DFT results

formula, space group, system, functional, remark, result
α-PbF2, Pnma, holes, r2SCAN + SOC, -, Seebeck coefficient at 300 K (doping 1e+18 per cm³) 633 μV/K; Seebeck coefficient at 300 K (doping 1e+19 per cm³) 435 μV/K; Seebeck coefficient at 300 K (doping 1e+20 per cm³) 246 μV/K; Seebeck coefficient at 300 K (doping 1e+21 per cm³) 102 μV/K
scheelite-type IO₄Rb, -, at 300 kelvin, DFT (r2SCAN), -, cubic forces at classical thermal displacements percent of harmonic 18; four phonon percent of heat carrying phonons scattering 17; tunnelling percent of conductivity 22
C₄CaCo₃O₁₂, No. 1, -, r2SCAN+U, has imaginary modes, most imaginary phonon frequency -29 cm-1; highest phonon frequency 1598 cm-1; highest longitudinal phonon frequency at gamma 1590 cm-1
Ca₃HfN₆Zr₂, No. 12, at 300 kelvin, DFT (r2SCAN), -, frequency below which heat is carried in 100 nm grains (50%) 170 cm-1; frequency below which heat is carried in 100 nm grains (90%) 355 cm-1
Br₃Rh, No. 12, at 300 kelvin, r2SCAN+rVV10, -, frequency below which heat is carried (50%) 40 cm-1; frequency below which heat is carried (90%) 103 cm-1
CrO, No. 66, at 300 kelvin, r2SCAN+U, -, lattice thermal conductivity within one 100 nm grain (a) 26 W/(m K); lattice thermal conductivity within one 100 nm grain (b) 27 W/(m K); lattice thermal conductivity within one 100 nm grain (c) 21 W/(m K)
C₂DyKO₆, No. 15, -, DFT (r2SCAN), -, electronic permittivity 2.69; ionic permittivity 4.88; refractive index 1.64; birefringence 0.125; reflectance below the gap 0.059; electronic polarisability 11.1 Å³ per formula unit
HfTa2, P63/mmc, -, PBEsol + SOC, -, plasma energy 2.9 eV; root mean square Fermi speed 0.21 ×10⁶ m/s; coupling weighted logarithmic mean phonon energy 11 meV; coupling weighted root mean square phonon energy 12 meV; lambda times mean square phonon energy 110 meV²; phonon energy below which half of lambda lies 12 meV